Calculated properties

Li9CrN5 (P-1)
functional: r2SCAN meta-GGA
conduction-band effective mass 2° off the ac-plane normal: 5.2 mₑ
m$_e$* at 13° from the (100) plane normal: 6.3 mₑ
effective electron mass at 2° to the c direction: 8.8 mₑ

NaCoTiSe$_3$ (P2$_1$/m, no. 11)
functional: r2SCAN meta-GGA
electron effective mass along [010]: 0.50 mₑ
m$_e$* at 2° from the (100) plane normal: 1.2 mₑ
effective electron mass at 2° to the c direction: 4.3 mₑ

InAl11O17 (P63/mmc)
functional: r2SCAN meta-GGA
ab-plane effective electron mass: 1.1 mₑ
m$_e$* along c: 28 mₑ

AgCO$_2$N$_6$ (P2/c, no. 13)
functional: r2SCAN meta-GGA
effective electron mass at 4° to the c direction: 4.4 mₑ
m$_e$* at 4° from the (100) plane normal: 21 mₑ
electron effective mass along [010]: 36 mₑ

Ce$_8$VS$_{17}$ (C2/m, no. 12)
functional: r2SCAN meta-GGA
effective electron mass at 8° to the c direction: 17 mₑ
electron effective mass along [010]: 36 mₑ

AgV$_3$O$_8$ (C2/m, no. 12)
functional: r2SCAN meta-GGA
electron effective mass along [010]: 0.73 mₑ
electron effective mass along the a axis: 1.4 mₑ

RaGaSiH (P3m1)
functional: r2SCAN meta-GGA
ab-plane effective electron mass: 0.24 mₑ
m$_e$* along c: 1.1 mₑ

RbPaV$_2$O$_7$ (P4/mmm, no. 123)
functional: r2SCAN meta-GGA
ab-plane effective electron mass: 4.3 mₑ

PrSBr (P2$_1$/c, no. 14)
functional: r2SCAN+rVV10
effective electron mass at 3° to the c direction: 0.46 mₑ
electron effective mass along [010]: 2.0 mₑ
m$_e$* at 3° from the (100) plane normal: 3.8 mₑ

In3SbS6 (P21/m)
functional: r2SCAN+rVV10
electron effective mass along [010]: 0.33 mₑ
effective electron mass at 2° to the c direction: 0.52 mₑ
m$_e$* at 2° from the (100) plane normal: 1.5 mₑ

BaHo$_2$Te$_4$ (Pnma, no. 62)
functional: r2SCAN+rVV10
electron effective mass along [010]: 0.22 mₑ
m$_e$* along c: 0.59 mₑ
electron effective mass along the a axis: 1.0 mₑ

MnPtSnO$_6$ (P4$_2$nm, no. 102)
functional: r2SCAN+U
ab-plane effective electron mass: 1.4 mₑ
m$_e$* along c: 1.1 mₑ

Li$_2$MnV(PO$_4$)$_2$F$_2$ (P-1, no. 2)
functional: r2SCAN+U
m$_e$* at 7° from [11−1]: 18 mₑ
m$_e$* at 29° from [1−10]: 28 mₑ

Ca2AgScSe4 (P2/m)
functional: r2SCAN meta-GGA
electron effective mass along [010]: 0.36 mₑ
effective electron mass m*$_e$ (∥ [101]): 0.48 mₑ
effective electron mass m*$_e$ (∥ [10−1]): 36 mₑ

RbH$_2$I (Pmmn, no. 59)
functional: r2SCAN+rVV10
m$_e$* along c: 0.73 mₑ
electron effective mass along the a axis: 1.1 mₑ
electron effective mass along [010]: 1.6 mₑ

K$_4$CaBr$_6$ (R-3c, no. 167)
functional: r2SCAN+rVV10
ab-plane effective electron mass: 0.40 mₑ
m$_e$* along c: 0.36 mₑ

RbYHg$_2$F$_8$ (C2/m, no. 12)
functional: r2SCAN meta-GGA
m$_e$* at 25° from [101]: 0.70 mₑ
electron effective mass perpendicular to that direction: 0.62 mₑ

K$_3$Sb$_7$O$_9$S$_3$ (P6$_3$, no. 173)
functional: r2SCAN meta-GGA
ab-plane effective electron mass: 2.7 mₑ
m$_e$* along c: 0.82 mₑ

LiPbInCl$_6$ (P-31c, no. 163)
functional: r2SCAN+rVV10
ab-plane effective electron mass: 1.3 mₑ
m$_e$* along c: 1.0 mₑ

AuSbOS (P2$_1$, no. 4)
functional: r2SCAN meta-GGA
m$_e$* at 6° from the (100) plane normal: 0.46 mₑ
electron effective mass along [010]: 1.1 mₑ
effective electron mass at 6° to the c direction: 1.7 mₑ

AuAlSe$_2$ (P4$_2$/m, no. 84)
functional: r2SCAN+rVV10
ab-plane effective electron mass: 0.56 mₑ
m$_e$* along c: 0.91 mₑ

C$_{30}$H$_{24}$Mo$_4$N$_6$Ni$_2$O$_{14}$ (P-1, no. 2)
functional: r2SCAN+rVV10
m$_e$* at 5° from the (100) plane normal: 2.5 mₑ
effective mass of electrons at an angle of 7° to the crystallographic b axis: 8.1 mₑ

C8H8N6O3 (P-1)
functional: r2SCAN+rVV10
effective mass of electrons at an angle of 3° to the crystallographic a axis: 2.3 mₑ
effective electron mass at 7° to the c direction: 4.8 mₑ
conduction-band effective mass 4° off the ac-plane normal: 23 mₑ

Sr4N2ICl (R-3m)
functional: r2SCAN+rVV10
ab-plane effective electron mass: 0.52 mₑ
m$_e$* along c: 0.58 mₑ

NaCaLuH6 (P-6)
functional: r2SCAN meta-GGA
ab-plane effective electron mass: 1.9 mₑ
m$_e$* along c: 0.57 mₑ

Hg$_3$(SO$_4$)$_2$(OH)$_2$·H$_2$O (C2/c, no. 15)
functional: r2SCAN+rVV10
electron effective mass along [010]: 0.40 mₑ
effective electron mass at 19° to the c direction: 0.58 mₑ
m$_e$* at 19° from the (100) plane normal: 0.63 mₑ

CuMgGe$_2$O$_6$ (C2/c, no. 15)
functional: r2SCAN meta-GGA
m$_e$* at 21° from [101]: 5.0 mₑ
electron effective mass along [010]: 5.7 mₑ
m$_e$* at 14° from [10−1]: 14 mₑ

Ba3Fe2NpO9 (P-3m1)
functional: r2SCAN+U
ab-plane effective electron mass: 26 mₑ

Sr$_2$AlSbTe$_5$ (Cmc2$_1$, no. 36)
functional: r2SCAN+rVV10
electron effective mass along the a axis: 0.17 mₑ
m$_e$* along c: 1.3 mₑ
electron effective mass along [010]: 3.0 mₑ

Cu$_2$Nb$_8$O$_{21}$ (C2/m, no. 12)
functional: r2SCAN meta-GGA
m$_e$* (⊥ ab): 1.3 mₑ
electron effective mass along [010]: 2.5 mₑ
electron effective mass along the a axis: 4.6 mₑ

AuAlTe$_2$ (I-42m, no. 121)
functional: r2SCAN+rVV10
ab-plane effective electron mass: 0.25 mₑ
m$_e$* along c: 0.86 mₑ

BaLa$_2$S$_4$ (Cmcm, no. 63)
functional: r2SCAN+rVV10
electron effective mass along the a axis: 0.41 mₑ
electron effective mass along [010]: 0.74 mₑ
m$_e$* along c: 1.4 mₑ